First-principles data

Crystal & Symmetry & Method & Result \\
\hline
Au5Ge & C2/m & r2SCAN & volume 18 Å³ per atom \\
N$_{5}$Sc$_{4}$Y & I4/m & PBEsol & elastic constant C44 153.3 GPa; Poisson's ratio (Hill average) 0.197; longitudinal speed of sound in a polycrystal 9.209 km/s; transverse speed of sound in a polycrystal 5.658 km/s; elastic Debye temperature 815.6 K \\